First-principles data

rhombohedral Ti5Al2C2N in R-3m, #166 | r2SCAN | shear modulus G 132 GPa | modulus of elasticity in tension 313 GPa
monoclinic Li3MgAl2 in P21/m, #11 | r²SCAN+rVV10 | shear modulus G 24 GPa | modulus of elasticity in tension 60 GPa
tetragonal Y4ScN4 in I4/m, #87 | r2SCAN | shear modulus G 101 GPa | modulus of elasticity in tension 242 GPa
BaTiSi3O9 in P-6c2 | r2SCAN | shear modulus G 62 GPa | modulus of elasticity in tension 158 GPa
CrB-type HfAl in Cmcm | PBEsol | shear modulus G 78 GPa | modulus of elasticity in tension 193 GPa
orthorhombic BaZnIn in Pnma, #62 | r²SCAN+rVV10 | shear modulus G 18 GPa | modulus of elasticity in tension 45 GPa
AlSiO3 in P-31m | r2SCAN | shear modulus G 97 GPa | modulus of elasticity in tension 244 GPa
orthorhombic ordered Ta0.25Nb0.75C in Cmmm, #65 | PBEsol | shear modulus G 221 GPa | modulus of elasticity in tension 542 GPa
orthorhombic LaNi3Ge2 in Imma, #74 | r2SCAN | shear modulus G 53 GPa | modulus of elasticity in tension 139 GPa
orthorhombic Sc4C2Se in Cmcm, #63 | r2SCAN | shear modulus G 78 GPa | modulus of elasticity in tension 192 GPa
rhombohedral TaBSe in R-3m, #166 | r²SCAN+D4 | shear modulus G 48 GPa | modulus of elasticity in tension 119 GPa
hexagonal Ru3Pt in P-6m2, #187 | r2SCAN | shear modulus G 148 GPa | modulus of elasticity in tension 384 GPa
tetragonal LiYSc2Te4 in I4/mmm, #139 | r²SCAN+rVV10 | shear modulus G 35 GPa | modulus of elasticity in tension 87 GPa
CaAg2Al3 in P6/mmm | r2SCAN | shear modulus G 53 GPa | modulus of elasticity in tension 130 GPa
tetragonal Ga2BiAs in I-42d, #122 | r²SCAN+rVV10 | shear modulus G 35 GPa | modulus of elasticity in tension 87 GPa
orthorhombic Nd5Tl2Te2 in Cmce, #64 | r²SCAN+rVV10 | shear modulus G 24 GPa | modulus of elasticity in tension 63 GPa